Calculated properties

According to LAK ΔSCF on r²SCAN geometries, a Zn atom (neighbours O at 1.92, 2.09 and 2.11 Å; H at 1.71 Å; nearest metal Zn at 2.72 Å; 1.71 Å from the defect) at an O vacancy holding two H (charge 0; as two H on metals; the missing O was bonded to 1 Ga and 2 Zn; nearest metals Ga at 1.8 Å, Zn at 2.0 Å, Zn at 2.1 Å, Zn at 2.8 Å and Zn at 3.7 Å) in amorphous Ga-Zn oxide (Ga:Zn = 1:1) (remark: not checked against measurements; a learned potential made the glass) has a Zn 2p core-level shift (CLS) from the mean Zn binding energy in the pristine film of 0.04 eV.

According to HSE06 ΔSCF on r²SCAN geometries, a Zn atom (neighbours O at 1.98, 2.01, 2.06, 2.08 and 2.16 Å; nearest metal Zn at 2.99 Å) in amorphous In-Ga-Zn-O (In:Ga:Zn = 1:2:1) (sample 5, generated by quenching, no defect introduced) (remark: not checked against measurements; a learned potential made the glass) has a Zn 2p core-level shift (CLS) from the mean Zn binding energy in the pristine film of -0.46 eV.

According to r²SCAN ΔSCF, a Zn atom (neighbours O at 1.97, 1.98, 1.98 and 2.01 Å; nearest metal Zn at 2.90 Å; 3.42 Å from the defect) at interstitial H (charge +1; as a hydroxyl; nearest metals Zn at 2.3 Å, In at 2.5 Å, In at 2.6 Å, In at 2.8 Å and In at 2.9 Å) in amorphous InZnO_x (In/Zn = 1/2) (remark: not checked against measurements; a learned potential made the glass; without the cell's charged background, about 0.2 eV higher per unit of positive charge) has a Zn 2p core-level shift (CLS) from the mean Zn binding energy in the pristine film of 0.09 eV.

At the LAK ΔSCF on r²SCAN geometries level, a Zn atom (neighbours O at 1.91, 1.97, 2.01 and 2.12 Å; nearest metal Ga at 3.08 Å) in amorphous GaZnO_x (Ga/Zn = 2/1) (sample 5, generated by quenching, no defect introduced) (remark: not checked against measurements; a learned potential made the glass) shows a Zn 2p core-level shift (CLS) from the mean Zn binding energy in the pristine film of -0.15 eV.

According to r²SCAN ΔSCF, a Zn atom (with a share of the trapped electrons; neighbours O at 1.97, 2.08 and 2.19 Å; nearest metal Ga at 2.56 Å; 1.3 Å from the defect) at an O vacancy (charge 0; the missing O was bonded to 1 Ga and 2 Zn; nearest metals Zn at 1.3 Å, Ga at 1.6 Å, Ga at 2.8 Å, Zn at 2.9 Å and Zn at 3.4 Å) in amorphous In-Ga-Zn-O (In:Ga:Zn = 1:3:6) (remark: not checked against measurements; a learned potential made the glass) has a Zn 2p core-level shift (CLS) from the mean Zn binding energy in the pristine film of 0.05 eV.

At the r²SCAN ΔSCF level, a Zn atom (with a share of the trapped electrons; neighbours O at 1.90 and 2.11 Å; H at 1.60 Å; nearest metal Zn at 2.88 Å; 1.6 Å from the defect) at an O vacancy with one H 2.3 Å away (charge -1; as H on metal; the missing O was bonded to 1 In and 4 Zn; the metals nearest to the vacant site are Zn at 1.5 Å, Zn at 1.7 Å, Zn at 2.0 Å, Zn at 2.4 Å and In at 2.4 Å) in amorphous In-Zn oxide (In:Zn = 1:5) (remark: not checked against measurements; a learned potential made the glass; it may ionize in a larger cell; metals trap two of the electrons, and in HSE06 such forms are almost never as stable as charge +1; without the cell's charged background, about 0.2 eV higher per unit of positive charge) shows a Zn 2p core-level shift (CLS) from the mean Zn binding energy in the pristine film of 0.74 eV.

According to PBEsol ΔSCF on HSE06 geometries, a Zn atom (bonded to 4 O at 1.84 to 2.14 Å; 3.5 Å from the defect's centre; 1.6 Å into the amorphous InGaZnO4 from the interface) at an O vacancy with added H (charge +1; 0.1 Å into the amorphous SiO2 from the interface) in a stack of amorphous InGaZnO4 with an amorphous SiO2 overlayer (model #2) (remark: atoms' shifts narrowly missed their lab check; one small model of the interface; includes a wider rearrangement of the stack) has a Zn 2p XPS peak shift toward higher binding energy from the average position inside the amorphous InGaZnO4 before the defect is introduced of 0.77 eV, an initial-state Zn 2p CLS vs. the mean line of the defect-free a-InGaZnO4 interior of 0.87 eV and a core-hole screening part of the zinc 2p XPS peak shift from the mean position inside the defect-free amorphous InGaZnO4 layer of -0.10 eV.

According to HSE06 ΔSCF on r²SCAN geometries, a Zn atom (with a share of the trapped electrons; neighbours O at 1.92 and 2.05 Å; H at 1.81 Å; nearest metal In at 2.54 Å; 1.25 Å from the defect) at an O vacancy with one H 2.5 Å away (charge -1; as H on metal; the missing O was bonded to 1 In and 2 Zn; the metals nearest to the vacant site are Zn at 1.2 Å, In at 1.9 Å, Zn at 2.8 Å, Ga at 3.1 Å and Ga at 3.4 Å) in low-density amorphous structure of InGaZnO4 at 5.24 grams per cubic centimetre (remark: not checked against measurements; a learned potential made the glass; metals trap two of the electrons, and in HSE06 such forms are almost never as stable as charge +1; without the cell's charged background, about 0.2 eV higher per unit of positive charge) has a Zn 2p core-level shift (CLS) from the mean Zn binding energy in the pristine film of 0.22 eV.

According to PBEsol ΔSCF on r²SCAN geometries, zinc replacing gallium paired with arsenic replacing nitrogen (ZnGa–AsN) in hexagonal GaN (charge -1, atom: Zn with 3 N at 2.00 Å and 1 As at 2.26 Å, part of the defect) (remark: such values missed their lab check, which had only other elements) has a Zn 2p core-level shift with respect to Zn_Ga in the -1 charge state of 0.19 eV.

According to r²SCAN ΔSCF, zinc replacing aluminum paired with yttrium replacing aluminum (ZnAl–YAl) in wurtzite AlN (charge -1, atom: Zn with 4 N at 2.01 to 2.02 Å, part of the defect) (remark: such values missed their lab check, which had only other elements) has a Zn 2p core-level shift with respect to Zn_Al in the -1 charge state of 0.08 eV, a Zn 2p BE shift due to initial-state effects, relative to the Zn-on-Al defect at q = -1 of 0.18 eV and a core-hole screening contribution to the Zn 2p binding-energy shift with respect to substitutional Zn_Al with charge -1 of -0.10 eV.

At the HSE06 ΔSCF on r²SCAN geometries level, a Zn atom (neighbours O at 1.99, 2.03, 2.03 and 2.06 Å; nearest metal Zn at 2.78 Å; 2.34 Å from the defect) at interstitial H (charge +1; as a hydroxyl; nearest metals Zn at 2.3 Å, Zn at 2.4 Å, Zn at 2.5 Å, Zn at 2.8 Å and In at 3.3 Å) in amorphous InZnO_x (In/Zn = 1/3) (remark: not checked against measurements; a learned potential made the glass; includes a lasting rearrangement of the glass; without the cell's charged background, about 0.2 eV higher per unit of positive charge) shows a Zn 2p core-level shift (CLS) from the mean Zn binding energy in the pristine film of 0.33 eV.

According to LAK ΔSCF on r²SCAN geometries, a Zn atom (neighbours O at 1.94, 2.00 and 2.01 Å; H at 1.73 Å; nearest metal Zn at 2.99 Å; 1.73 Å from the defect) at an O vacancy holding two H (charge 0; as two H on metals; the missing O was bonded to 4 Zn; nearest metals Zn at 1.9 Å, Zn at 1.9 Å, Zn at 1.9 Å, Zn at 2.2 Å and Ga at 3.5 Å) in amorphous In-Ga-Zn-O (In:Ga:Zn = 5:1:6) (remark: not checked against measurements; a learned potential made the glass) has a Zn 2p core-level shift (CLS) from the mean Zn binding energy in the pristine film of 0.26 eV.